Calculations on Zn-Zr co-doped wurtzite AlN with 8.33% Zn and 8.33% Zr on the cation sites ((0001) epitaxial film, +3% biaxial strain, alloy modeled by one Al$_{40}$Zn$_4$Zr$_4$N$_{48}$ SQS) with r2SCAN+rVV10 (remark: not checked against measurements) yield a unit-cell parameter a of 3.260 Å and a lattice constant c of 4.894 Å.